formula; case; functional; remark; E_B vs. free NH radical, positive if bound, constant charge +2 [eV]; binding energy relative to an isolated NH radical (positive if bound) with the Fermi level at the valence band maximum of amorphous InGaZnO4 [eV]; NH binding energy referenced to the isolated radical (Fermi level at the center of the amorphous InGaZnO4 bandgap, positive if favorable) [eV]; NH binding energy E_b (vs. free radical, E_F at the a-InGaZnO4 CBM, positive = bound) [eV]
O vacancy with added NH near the interface of amorphous Al2O3 on amorphous InGaZnO4; 5.1 Å into the amorphous Al2O3 from interface 1; hybrid DFT (HSE06); "one site in one model; a nearby site is lower; a lower state of another sort isn't counted; a lower structure may be missing; not checked against measurements"; 2.11; 2.11; 2.52; 5.14